According to vdW-DF-cx, TiMo3CN3 [P3m1] (-0.8% biaxial strain in the (0001) plane) has a density of states within about 0.2 eV of the Fermi energy of 0.300 states/eV per atom, an E(ε) − E(0) of 2.847 meV atom⁻¹ and a ⟨σ∥⟩ (tension positive) of -5.998 GPa. According to PBE, ScTa [P4/mmm] (remark: without LO-TO splitting) has a highest optical phonon frequency at Γ of 136 cm^-1. According to PET-OMAD-S (machine-learned potential), PbCdTe2 (lead cadmium telluride) [R-3m, #166] ((11-20) biaxial strain, ε = +0.5%) has an E(ε) − E(0) of 0.344 meV atom⁻¹ and a ⟨σ∥⟩ (tension positive) of 0.355 GPa. At the PBEsol level, NbV3O8 [P2/m] shows a ΔHf of -2.52 eV/atom. According to PBE, tetragonal STO [I4/mcm, #140] ((001) in-plane biaxial strain of -3%, no out-of-plane cell relaxation) (remark: doubtful) has a reciprocal of the direction-averaged inverse hole effective mass of 1.675 mₑ. At the PBEsol level, CdHg2Se3 (cadmium mercury selenide) [P3m1, #156] (remark: without LO-TO splitting) shows a highest optical phonon frequency at Γ of 183 cm^-1. At the PBEsol level, Li2TaNbO6 (lithium tantalum niobium oxide) [R3, #146] (remark: doubtful) shows an electron effective mass m* of 1.24 mₑ. According to MACE-MPA-0 (machine-learned potential), VNbCSi [R3m] (remark: without LO-TO splitting) has a highest optical phonon frequency at Γ of 520 cm^-1. At the PET-MAD-S 1.6 (machine-learned potential) level, SnSi4Ge5 [I-4, #82] (remark: without LO-TO splitting) shows a highest optical phonon frequency at Γ of 397 cm^-1. At the PBEsol level, Ti3Nb2N5 (titanium niobium nitride) [Immm, #71] ((001) biaxial strain, ε = +1%) shows a cell volume per atom of 9.9 Å^3/atom. At the PBEsol level, a two-dimensional (2D) nanosheet of VMoSeTe3 (ε_biax = +1.2% in plane) shows a mean NN distance of 2.595 angstrom, a thickness between the outermost atoms of 3.615 angstrom, a shortest V–neighbor distance in the first coordination shell of 2.477 angstrom and a maximum distance from V to its first-shell neighbors of 2.698 angstrom. According to PBE, Ti2Ta2Ni2C (titanium tantalum nickel carbide) [I-4m2, #119] has a ΔHf of -0.48 eV/atom. According to PBE, Cd2MgS2Se [P3m1] has a ΔHf of -0.87 eV/atom. According to PBE, SiC7 [P-43m] has a mass density of 3.364 g/cm^3, a mean NN distance of 1.635 angstrom, a lattice parameter along the a axis of 3.811 angstrom and a mean Si-site bond distance (CN = 4) of 1.764 angstrom. According to PET-OMat-S (machine-learned potential), PtNiGeSi [Pmn21] has a Hill shear modulus of 51.95 GPa and a Young's modulus (Voigt–Reuss–Hill average) of 139.6 GPa. According to MACE-MPA-0 (machine-learned potential), KPbCl3 (potassium lead chloride) [Pm-3m, #221] has a bulk modulus B0 of 21 GPa.